Simulation summary

Within DFT-PBEsol, Hf2Pt2Co2ZnGa (P-4m2) (at 1.5 GPa) is found to have a mean atomic volume of 15 Å^3/atom.
high-pressure clinoenstatite (magnesium metasilicate) (-1% (100) biaxial strain) was studied in DFT-PBEsol, where its calculated band gap equals 4.6 eV. Experiment gives unstrained MgSiO3 (enstatite, Pbca) a band gap of 8.8 eV (300 K, normal-incidence specular reflectance).
Within DFT-HSE06, rhombohedral In6AlAs6P (R3m) is found to have a mean atomic volume of 27 Å^3/atom.
Within TPSS, monoclinic Cu2CaSiSSe3 (Cm) (remark: doubtful: it includes the strain energy of another functional's geometry) is found to have a heat of formation of -0.7 eV atom⁻¹.